When interstitial hydrogen near the interface between amorphous Al₂O₃ and the underlying amorphous SiO₂ (5.1 Å from interface 1 in a-SiO₂, bonded to 1 O for q = +1 and to 1 Si for q = -1) is calculated with hybrid DFT (HSE06) (remark: one site in one model; a metastable level; its depth differs with its charge; this method missed its lab check; includes rebonding), the configuration coordinate displacement ΔQ for the +1/0 transition is 12.7 amu^½ Å. When substitutional C (Si site) at the (101) twin boundary of NiSi in the MnP structure (solute coverage 1.98 atoms/nm²) is calculated with r2SCAN + Landauer transport (remark: this method missed its lab check on pure metals' clean boundaries; a lower structure may exist; may not be converged), the excess specific resistance relative to the clean boundary is 0.72 fΩ m², the ASR (area-specific resistance) is 2.40 fΩ m², the mean reflection coefficient for electrons is 60.0 % and the Landauer conductance per unit area is 0.2500 ×10¹⁵ S/m². We ran DFT (r2SCAN) on substitutional Si solute on the In site at the (0001) growth fault (I1) in indium nitride in P6₃mc, no. 186 (charge state +1) and found that its Q_Bader(Si), site nearest the fault plane is 3.09 e, its shortest interatomic distance from Si at the site adjacent to the fault plane (closest site) is 1.807 Å, its Bader charge on Si in the bulk-like region far from the fault is 3.10 e and its Si nearest-neighbour distance far from the fault plane is 1.804 Å. When gaseous TaCl2(OH)⁺ (doublet, cation of: dichloro(hydroxo)tantalum) is calculated with ωB97X-D3(BJ), the Ta(center)–Cl(ligand) distance is 2.215 Å, the Ta-O internuclear distance is 1.807 Å, the angle between two Ta–Cl bonds is 121 deg and the angle subtended at Ta by Cl and O is 120 deg. When the reaction of HCl with Ga(OH)₂(NH₂)(H₂O) in water to give NH₃ and GaCl(OH)₂(H₂O) (1 molar in pure water, molecules treated as undissociated, explicit solvent omitted) is calculated with PBE0-D3(BJ)/SMD//B3LYP-D4 (remark: checked against only a few measurements), the G(products) − G(reactants) at 25 °C is -25.2 kJ/mol. When off-center Cl on Cu's site in Cu2Al3 in P-3m1 is calculated with PBEsol + defect scattering theory (remark: not checked against measurements), the average residual resistivity per at.% over crystal directions, dilute limit is 26.5 μΩ cm per at.%. We ran PBEsol ΔSCF on r2SCAN+rVV10 geometries on a surface N atom (bonded to 2 H and Si, and to Al of the adsorbate; 0.9 Å below the adsorbate-free surface's top heavy atom) beside intact adsorbed AlMe2(OiPr) on amorphous Si3N4 with 4.3 NH2 and 4.3 NH per nm² (coverage 0.86 per nm²) (remark: its lab check passed, but had no case like this; one small patch, and a learned potential made the glass; the surface is metastable, as it has a lower form) and found that its N 1s XPS binding energy referred to the vacuum level of the surface before adsorption and calibrated to a single measured peak is 403.35 eV and its N 1s core-level shift with respect to the substrate line is 2.19 eV. When the point defect Vac_O in A-type lanthana (charge +1, spin 1/2, on the O site with 6 La at a mean 2.73 Å, about D3d symmetry, nucleus: O with 4 La at 2.37 to 2.40 Å, 2.4 Å from the atom with the most spin, mean of 6 alike) is calculated with hybrid DFT (HSE06), the ¹⁷O Fermi contact term is -1.18 MHz, the electron–nuclear dipolar coupling constant T for ¹⁷O (A∥ = A_iso + 2T) is -0.28 MHz, the ¹⁷O quadrupolar coupling constant C_Q is -0.44 MHz, the electric field gradient asymmetry parameter is 0.49, the Voronoi atomic spin population ρ is 0.002 electrons and the N_p↑ − N_p↓ in the atom's PAW sphere is 0.001 electrons. We ran CCSD(T) with measured sublimation enthalpies on the reaction Rh(CH2CHCH2)(CO)2(g) → Rh(s) + 3/2 C2H2(g) + 2 CO(g) + H2(g) and found that its enthalpy of reaction at 298 K is 3.33 eV. When an O atom (bonded to 1 H at 0.97 Å and 2 Hf at 2.18 to 2.25 Å; bonded to the added H; 1.2 Å into the amorphous HfO2 from the interface) at an O vacancy with added H (charge +3; 0.3 Å into the amorphous HfO2 from the interface) in a stack of amorphous HfO2 on amorphous In3GaZn2O8 is calculated with PBEsol ΔSCF on HSE06 geometries (remark: atoms' shifts narrowly missed their lab check; one small model of the interface; includes a wider rearrangement of the stack; atoms move off their sites; the passivant doesn't stay bonded at the defect; includes this model's interface dipole), the O 1s chemical shift from the average binding energy in the bulk-like region of the amorphous In₃GaZn₂O₈ in the absence of the defect is 1.46 eV, the initial-state contribution to the O 1s core-level shift relative to the mean line position inside defect-free amorphous In₃GaZn₂O₈ is 0.71 eV and the core-hole screening part of the oxygen 1s XPS peak shift from the mean position inside the defect-free amorphous In₃GaZn₂O₈ layer is 0.75 eV. When intact adsorbed H2O2 on surface-hydroxylated m-HfO₂(1̄11) (2.3 OH_t and 2.3 OH_br per nm²) (surface coverage 0.76 nm⁻²) is calculated with r2SCAN on r2SCAN+rVV10 geometries, the vacuum level (VL) shift due to the adsorbate, referenced to the adsorbate-free surface is 0.18 eV. We ran ωB97M-V//r2SCAN+rVV10 on the etch reaction HfF4(s) + 4 HI(g) → HfI4(g) + 4 HF(g) of periodic bulk crystal of HfF₄ in C2/c (remark: only r2SCAN+rVV10 has a lab check's verdict) and found that its overall reaction energy per removed atom is 4.13 eV.